gallium bismuthide (Pm-3m, #221) by DFT (PBE) => N(E) within ~0.2 eV of EF 0.584 states/eV per atom
InS (Fm-3m) by PBE+D3(BJ) => N(E) within ~0.2 eV of EF 0.493 states/eV per atom, mean Fermi velocity ⟨vF⟩ 7.711 10⁵ m/s
niobium disulfide (P-3m1, #164), (0001) in-plane biaxial strain of +3%, no out-of-plane cell relaxation by GFN1-xTB (tight binding) => N(E) within ~0.2 eV of EF 1.240 states/eV per atom, mean Fermi velocity ⟨vF⟩ 1.729 10⁵ m/s, E_strain 13.12 meV per atom, average in-plane normal stress (+ tensile, − compressive) 3.765 GPa
NaCl-type silver fluoride by DFT (PBE) (remark: doubtful) => N(E) within ~0.2 eV of EF 0.203 states/eV per atom
PbSi3C2Ge2 (Pmm2, #25) by GFN1-xTB (tight binding) => N(E) within ~0.2 eV of EF 0.248 states/eV per atom
CuAlO2 (P4/mmm) by r2SCAN meta-GGA => N(E) within ~0.2 eV of EF 0.187 states/eV per atom, mean Fermi velocity ⟨vF⟩ 1.787 10⁵ m/s
SnSi2CGe2 (I-4m2, #119) by AM05 => N(E) within ~0.2 eV of EF 0.262 states/eV per atom
TaGe2Sb (R3m) by DFT-LDA => N(E) within ~0.2 eV of EF 0.571 states/eV per atom, mean Fermi velocity ⟨vF⟩ 3.761 10⁵ m/s
platinum monogermanide (P63/mmc, #194) by DFT (PBEsol) => N(E) within ~0.2 eV of EF 0.437 states/eV per atom, mean Fermi velocity ⟨vF⟩ 7.840 10⁵ m/s, total energy with respect to the Pnma structure 48.77 meV per atom
MnSnSe3 (R3) by WC => N(E) within ~0.2 eV of EF 0.417 states/eV per atom, degree of spin polarisation around EF 14.48 %, largest on-site spin moment 4.064 μB
TaOSe (Pmn21) by DFT (PBEsol) => N(E) within ~0.2 eV of EF 0.570 states/eV per atom
titanium diselenide, free-standing 2D crystal by DFT (PBEsol) => N(E) within ~0.2 eV of EF 0.312 states/eV per atom
Li2NbBiSe6 (R-3) by r2SCAN meta-GGA => N(E) within ~0.2 eV of EF 0.616 states/eV per atom
IrPt (Cmmm, #65) by WC => N(E) within ~0.2 eV of EF 1.215 states/eV per atom, mean Fermi velocity ⟨vF⟩ 5.461 10⁵ m/s
CoVO4 (Cmmm, #65) by DFT-LDA => N(E) within ~0.2 eV of EF 0.494 states/eV per atom
Zn4ZrN2As2 (P4/mmm, #123) by rev-vdW-DF2 (remark: doubtful) => N(E) within ~0.2 eV of EF 0.124 states/eV per atom